First-principles data

With harmonic transition-state theory on optB88-vdW//rev-vdW-DF2, we obtain for SiCl2OH* dissociation to SiCl2* and OH* on the silicon-terminated hexagonal MoSi2(10-11) surface (remark: the same calculation in rev-vdW-DF2 missed its lab check on barriers) a log10 of the forward rate coefficient in s⁻¹ at 200 °C of 11.5, a log10 of the forward rate coefficient in s⁻¹ at 300 °C of 11.8, a log10 of the forward rate coefficient in s⁻¹ at 400 °C of 12.0 and a log10 of the reverse reaction rate per site in s⁻¹ at unit coverages and 300 °C of 10.0.
With harmonic transition-state theory on rev-vdW-DF2, we obtain for breakdown of CCHC already adsorbed on rhodium (211) into CHC* and adsorbed C (remark: this method missed its lab check on barriers) a log10 of the forward rate coefficient in s⁻¹ at 200 °C of 2.3, a log10 of the forward rate coefficient in s⁻¹ at 300 °C of 4.2, a log10 of the forward rate coefficient in s⁻¹ at 400 °C of 5.6 and a log10 of the reverse reaction rate per site in s⁻¹ at unit coverages and 300 °C of -3.9.
With harmonic transition-state theory on RPBE//rev-vdW-DF2, we obtain for the surface step H2* + Br* → HBr* + H* on an Mo(110) slab carrying 3.6 preadsorbed Br atoms per nm² (cell cross-section 1.12 nm^2) (remark: no saddle was found on the path) a log10 of the forward rate constant in s⁻¹ at 200 °C, per site at unit coverages of -5.8, a log10 of the forward rate constant in s⁻¹ at 300 °C, per site at unit coverages of -2.4, a log10 of the forward rate constant in s⁻¹ at 400 °C, per site at unit coverages of 0.0 and a log10 of the reverse reaction rate per site in s⁻¹ at unit coverages and 300 °C of 8.7.
With harmonic transition-state theory on r2SCAN+rVV10//rev-vdW-DF2, we obtain for the dissociation step SiH3SiH(a) → SiH3(a) + SiH(a) on the Si-terminated C49-TiSi2(021) slab (bulk cell with a < c < b) (remark: the same calculation in rev-vdW-DF2 missed its lab check on barriers) a log10 of the forward rate coefficient in s⁻¹ at 200 °C of 8.2, a log10 of the forward rate coefficient in s⁻¹ at 300 °C of 9.1, a log10 of the forward rate coefficient in s⁻¹ at 400 °C of 9.8 and a log10 of the reverse reaction rate per site in s⁻¹ at unit coverages and 300 °C of 2.2.
With harmonic transition-state theory on optB88-vdW//rev-vdW-DF2, we obtain for the reaction (CH3)2NNH2* → N(CH3)2* + NH2* on N/Ti-terminated TiN(100) (remark: the same calculation in rev-vdW-DF2 missed its lab check on barriers) a log10 of the forward rate coefficient in s⁻¹ at 200 °C of 10.2, a log10 of the forward rate coefficient in s⁻¹ at 300 °C of 10.7, a log10 of the forward rate coefficient in s⁻¹ at 400 °C of 11.1, a log10 of the reverse reaction rate per site in s⁻¹ at unit coverages and 300 °C of -5.2 and a log10 of the reactive sticking coefficient at 300 °C of 0.0.
Calculations on the reaction Ti(N(CH3)2)3(Cp)* → Ti(cyclo[CCHCHCHCH])(N(CH3)2)3* + H* on Al-terminated γ-TiAl(110) with harmonic transition-state theory on RPBE//rev-vdW-DF2 (remark: may include the slab's own magnetism; the reactant is unbound in this method, so this means little) yield a log10 of the forward rate coefficient in s⁻¹ at 200 °C of -4.0, a log10 of the forward rate coefficient in s⁻¹ at 300 °C of -1.2 and a log10 of the forward rate coefficient in s⁻¹ at 400 °C of 0.9.
With harmonic transition-state theory on rev-vdW-DF2, we obtain for the elementary step SiBrCl3* + * → SiCl3* + Br* on tetragonal WSi2(112) with Si termination (remark: this method missed its lab check on barriers) a log10 of the forward rate coefficient in s⁻¹ at 200 °C of 8.4, a log10 of the forward rate coefficient in s⁻¹ at 300 °C of 9.1, a log10 of the forward rate coefficient in s⁻¹ at 400 °C of 9.6, a log10 of the reverse reaction rate per site in s⁻¹ at unit coverages and 300 °C of -5.1 and a log10 of the reactive sticking coefficient at 300 °C of -3.9.
Calculations on the reaction Cu(hfac)2* → Cu(hfac)* + hfac* on Al-terminated θ-CuAl2(001) precovered with 2.7 C2H5 per nm² (1.83 nm² cell, hfac: hexafluoroacetylacetonate) with harmonic transition-state theory on r2SCAN+rVV10//rev-vdW-DF2 (remark: the same calculation in rev-vdW-DF2 missed its lab check on clean surfaces' barriers; the surface itself rearranges; it may split as it lands; DFT didn't follow the whole path; may be too fast, as any rise to the separated fragments isn't counted) yield a log10 of the forward rate coefficient in s⁻¹ at 200 °C of 7.8, a log10 of the forward rate coefficient in s⁻¹ at 300 °C of 8.7 and a log10 of the forward rate coefficient in s⁻¹ at 400 °C of 9.3.
Calculations on the reaction Mo(NH3)Cl* → Mo(NH3)* + Cl* on Mo/N-terminated β-Mo2N(001) with harmonic transition-state theory on optB88-vdW//rev-vdW-DF2 (remark: the same calculation in rev-vdW-DF2 missed its lab check on barriers) yield a log10 of the forward rate coefficient in s⁻¹ at 200 °C of 10.7, a log10 of the forward rate coefficient in s⁻¹ at 300 °C of 11.0, a log10 of the forward rate coefficient in s⁻¹ at 400 °C of 11.3 and a log10 of the reverse reaction rate per site in s⁻¹ at unit coverages and 300 °C of 12.1.
Calculations on the reaction SiOH* → OH* + Si* on Ru(0001) with harmonic transition-state theory on RPBE//rev-vdW-DF2 yield a log10 of the forward rate coefficient in s⁻¹ at 200 °C of -5.7, a log10 of the forward rate coefficient in s⁻¹ at 300 °C of -2.7, a log10 of the forward rate coefficient in s⁻¹ at 400 °C of -0.6 and a log10 of the reverse reaction rate per site in s⁻¹ at unit coverages and 300 °C of 8.3.
Calculations on the surface reaction Al(CH3CH(CH2)CH3)F(ads) → Al(CH3CH(CH2)CH3)(ads) + F(ads) on Al3Ta(110) with Al termination with harmonic transition-state theory on rev-vdW-DF2 (remark: this method missed its lab check on barriers) yield a log10 of the forward rate coefficient in s⁻¹ at 200 °C of 6.4, a log10 of the forward rate coefficient in s⁻¹ at 300 °C of 7.7 and a log10 of the forward rate coefficient in s⁻¹ at 400 °C of 8.6.
Calculations on the reaction Al(CH3)ClF* → AlClF* + CH3* on Al/Ir-terminated IrAl(110) with harmonic transition-state theory on rev-vdW-DF2 (remark: this method missed its lab check on barriers; an earlier saddle may be higher) yield a log10 of the forward rate coefficient in s⁻¹ at 200 °C of 9.1, a log10 of the forward rate coefficient in s⁻¹ at 300 °C of 9.8, a log10 of the forward rate coefficient in s⁻¹ at 400 °C of 10.2, a log10 of the reverse reaction rate per site in s⁻¹ at unit coverages and 300 °C of 8.1 and a log10 of the reactive sticking coefficient at 300 °C of 0.0.